DFT results

bare p(2×2) buckled-dimer (100) surface of silicon modified by adding 0.8 HBr per square nanometer, recoil ejection of SiBr from the surface, 1.18 nm² cell, 0 K, one simulation of a 17.86 eV kick along the outward normal to the whole SiBr unit, which is anchored by 3 Si-Si bonds and whose Si sits 2.09 Å below the top atom by r²SCAN molecular dynamics -> largest slab-atom displacement at the moment the ejected SiBr comes clear 1.39 Å
the reaction RuCp2* → Ru(cyclo[CCHCHCHCH])(Cp)* + H* on Al-terminated RuAl(100) precovered with 16.1 H per nm², 1.61 nm² cell by rev-vdW-DF2 (remark: this method missed its lab check on clean surfaces' barriers; the barrier may be too high, as the path starts above the reactants' lowest state; the barrier may be too low, as DFT didn't follow the whole path; any barrier to entering the layer is left out) -> ETS − E(gas-phase reactant) -0.84 eV
hydroxylated anatase TiO₂(001) (4.7 nm⁻² terminal OH) with 4.7 nm⁻² adsorbed HF, surface unit cell of 1.28 nm² by r²SCAN+rVV10 (remark: a rebuilt layer, which a real surface needn't reach; from a provisional projection) -> mean ICOHP per F–Ti bond, added F with 2 Ti neighbours -3.20 eV, average F–Ti ICOBI of added F atoms coordinated to 2 Ti 0.36
2D SiGeSeTe sheet with the SnS prototype structure, Si and Te on the upper face and Ge and Se on the lower face, diagonally polarized form, fully relaxed by PBEsol (remark: not checked against measurements; the gap closes, so it's sensitive to the k-mesh) -> energy relative to the polar phase 7.67 meV per 4-atom cell
SiH₃Cl* → SiH₃* + Cl* on Ni/Si-terminated NiSi(111) with 1.3 iPr-amd per nm², 1.54 nm² cell, iPr-amd: N,N'-diisopropylacetamidinate by optB88-vdW//rev-vdW-DF2 (remark: the same calculation in rev-vdW-DF2 missed its lab check on clean surfaces' barriers; the clean surface was searched harder than the layer; only an estimate, as no saddle converged; the clean surface's cell may differ in width; it binds differently on the clean surface) -> ΔETS relative to the clean surface (gas-phase reference for both) -0.35 eV
wurtzite GaN [P63mc], Rh on Ga's site, charge +1, spin 1/2, about C1 symmetry, nucleus: Ga with 4 N at 1.93 to 1.94 Å, 3.27 Å from the atom with the most spin by DD-PBE0 on HSE06 geometries -> e²qQ/h for ⁶⁹Ga 8.32 MHz, site spin magnetisation (Voronoi-cell integration) 0.011 electrons
hexagonal titanium diboride [#191], AlB₂ prototype, fully relaxed shear in the (0001)[11̄00] slip system by r2SCAN -> smallest titanium–boron separation at maximum stress between atoms that were neighbours at zero strain 2.19 Å, max. Ti-B interatomic distance at max. stress (zero-strain neighbor list) 2.87 Å, minimum B–B distance at maximum stress among atoms that are neighbors in the unstrained crystal 1.74 Å, longest B–B bond length at peak stress (bonds as defined in the unstrained crystal) 1.76 Å
bare TiN(100) surface, O atom (bonded to W, and to Ti of the surface) of intact adsorbed WOCl4, surface coverage 0.86 nm⁻² by r²SCAN ΔSCF on r²SCAN+rVV10 geometries (remark: its lab check passed, but had no case like this) -> binding energy of the O 1s photoemission line (zero at the Fermi level, calibrated using one measured line) 530.18 eV